DFT results

Sr<sub>3</sub>In<sub>2</sub>Sn<sub>2</sub> (Immm) by r2SCAN → mean atomic volume 34.2 Å³/atom
tetragonal Yb₃SbIBr₂ (P4/mmm) by r²SCAN+rVV10 → mean atomic volume 32.0 Å³/atom
CrHfN<sub>2</sub> (R-3m) by r2SCAN → mean atomic volume 10.2 Å³/atom
Am<sub>3</sub>Bi (P6<sub>3</sub>/mmc) by r²SCAN+rVV10 → mean atomic volume 30.2 Å³/atom
NaPuWMoO<sub>8</sub> (I-4) by r²SCAN+U → mean atomic volume 13.3 Å³/atom
Rb<sub>2</sub>PbNiCl<sub>6</sub> (Fm-3m) by r²SCAN+U+rVV10 → mean atomic volume 28.0 Å³/atom
CaY2Ni4Ga2 (C2/m) by r2SCAN → mean atomic volume 17.9 Å³/atom
SrMg<sub>2</sub>RhGa (P4/mmm) by r2SCAN → mean atomic volume 24.0 Å³/atom